Calculated properties

## the gas-phase dissociative ionization e⁻ + WCl5(NHMe2) → WCl4(NHMe2)⁺ + Cl + 2 e⁻
PBE0-D3(BJ)//ωB97X-D3(BJ) results
remark: not checked against measurements
E$_{th}$ (thermochemical, 0 K): 10.11 eV

## the gas-phase ion-pair formation e⁻ + CHFI → CHI⁺ + F⁻ + e⁻
B2GP-PLYP-D3(BJ)//ωB97X-D3(BJ) results
remark: not checked against measurements
E$_{th}$ (thermochemical, 0 K): 9.95 eV

## dissociative electron attachment to gas-phase SiHClBr yielding SiHCl⁻ + Br
CCSD(T)//ωB97X-D3(BJ) results
remark: not checked against measurements
E$_{th}$ (thermochemical, 0 K): 1.45 eV

## dissociative electron attachment to gas-phase BiH$_3$ yielding BiH$_2$⁻ + H
CCSD(T)//ωB97X-D3(BJ) results
remark: not checked against measurements
E$_{th}$ (thermochemical, 0 K): 1.17 eV

## gas-phase dissociative electron attachment e⁻ + AlH2Ph → AlHPh + H⁻
ωB97M-V//ωB97X-D3(BJ) results
remark: not checked against measurements
E$_{th}$ (thermochemical, 0 K): 2.94 eV

## the gas-phase dissociative electron attachment e⁻ + AlMe(OMe)2 → Al(OMe)2 + CH3⁻
r2SCAN-D4//ωB97X-D3(BJ) results
remark: not checked against measurements
E$_{th}$ (thermochemical, 0 K): 3.44 eV

## reaction WHCl(g) + e⁻ → WCl(g) + H⁻(g)
ωB97M-V//ωB97X-D3(BJ) results
remark: not checked against measurements
E$_{th}$ (thermochemical, 0 K): 2.27 eV

## gas-phase dissociative electron attachment e⁻ + HfMeF2 → HfF2 + CH3⁻
r2SCAN-D4//ωB97X-D3(BJ) results
remark: not checked against measurements; the spin-orbit correction may lower a closed shell slightly too much
E$_{th}$ (thermochemical, 0 K): 3.23 eV

## gas-phase dissociative ionization e⁻ + 1,3-C4F6 → CF2CFCCF2⁺ + F + 2 e⁻, parent molecule: hexafluoro-1,3-butadiene
ωB97M-V//ωB97X-D3(BJ) results
E$_{th}$ (thermochemical, 0 K): 12.92 eV

## gas-phase dissociative electron attachment e⁻ + i-C3F7CN → i-C3F7 + CN⁻, parent molecule: heptafluoroisobutyronitrile
r2SCAN-D4//ωB97X-D3(BJ) results
remark: not checked against measurements
E$_{th}$ (thermochemical, 0 K): 0.67 eV

## gas-phase dissociative electron attachment e⁻ + La(OMe)2 → La(OMe)⁻ + OCH3
CCSD(T)//ωB97X-D3(BJ) results
remark: not checked against measurements
E$_{th}$ (thermochemical, 0 K): 4.14 eV

## Al⁺ + H⁻ ion-pair channel in gas-phase electron–AlH collisions
r2SCAN-D4//ωB97X-D3(BJ) results
remark: not checked against measurements
E$_{th}$ (thermochemical, 0 K): 8.38 eV

## electron-impact cracking of GeOCl gas to GeO⁺ + Cl + 2e⁻
ωB97M-V//ωB97X-D3(BJ) results
remark: not checked against measurements
E$_{th}$ (thermochemical, 0 K): 12.08 eV

## gas-phase dissociative electron attachment e⁻ + ZnMe(NC4H8) → Zn(NC4H8) + CH3⁻, ligand: pyrrolidino
PBE0-D3(BJ)//ωB97X-D3(BJ) results
remark: not checked against measurements
E$_{th}$ (thermochemical, 0 K): 3.19 eV

## the gas-phase dissociative ionization e⁻ + GaMe2(SiH3) → GaMe(SiH3) + CH3⁺ + 2 e⁻
ωB97M-V//ωB97X-D3(BJ) results
remark: not checked against measurements
E$_{th}$ (thermochemical, 0 K): 12.87 eV

## gas-phase dissociative ionization e⁻ + GaMe(OMe)2 → Ga(OMe)2⁺ + CH3 + 2 e⁻
CCSD(T)//ωB97X-D3(BJ) results
remark: not checked against measurements
E$_{th}$ (thermochemical, 0 K): 10.67 eV

## gas-phase dissociative electron attachment e⁻ + c-C4F6 → C4F5⁻ (SMILES F[C]1C(F)=C(F)C1(F)F) + F, parent molecule: hexafluorocyclobutene
PBE0-D3(BJ)//ωB97X-D3(BJ) results
remark: not checked against measurements
E$_{th}$ (thermochemical, 0 K): 2.82 eV

## gas-phase ion-pair formation e⁻ + Hf(NH2)(NMe2) → Hf(NMe2)⁺ + NH2⁻ + e⁻
ωB97M-V//ωB97X-D3(BJ) results
remark: not checked against measurements
E$_{th}$ (thermochemical, 0 K): 9.64 eV

## electron-induced dipolar dissociation of gaseous Ta(O)H$_2$ into O⁻ and TaH$_2$⁺
CCSD(T)//ωB97X-D3(BJ) results
remark: not checked against measurements; some of this molecule's thresholds have a large triples correction
E$_{th}$ (thermochemical, 0 K): 14.56 eV

## gas-phase ion-pair formation e⁻ + SiI(OMe)3 → SiI(OMe)2⁻ + OCH3⁺ (rearranged) + e⁻
B2GP-PLYP-D3(BJ)//ωB97X-D3(BJ) results
remark: not checked against measurements
E$_{th}$ (thermochemical, 0 K): 9.98 eV

## gas-phase dissociative electron attachment e⁻ + Ga(SiMe3)Cl2 → GaCl2⁻ + SiMe3
ωB97M-V//ωB97X-D3(BJ) results
remark: not checked against measurements
E$_{th}$ (thermochemical, 0 K): 0.08 eV

## the gas-phase dissociative electron attachment e⁻ + HCO → CO + H⁻
r2SCAN-D4//ωB97X-D3(BJ) results
remark: not checked against measurements
E$_{th}$ (thermochemical, 0 K): 0.26 eV

## electron-impact cracking of HNC gas to CN⁺ + H + 2e⁻, parent molecule: hydrogen isocyanide
CCSD(T)//ωB97X-D3(BJ) results
E$_{th}$ (thermochemical, 0 K): 18.75 eV

## gas-phase ion-pair formation e⁻ + MeNH2 → CH2NH2⁺ + H⁻ + e⁻, parent molecule: methylamine
ωB97M-V//ωB97X-D3(BJ) results
remark: not checked against measurements
E$_{th}$ (thermochemical, 0 K): 9.37 eV